First-principles data

When SrIn₂P₂ in R-3m is calculated with DFT-r2SCAN, the computed minimum direct band gap is 0.644 eV.

We ran PET-OMat-S (machine-learned potential) on IrAl₄ in R-3m (remark: without LO-TO splitting) and found that its maximum zone-center phonon frequency (no LO-TO splitting) is 389 1/cm.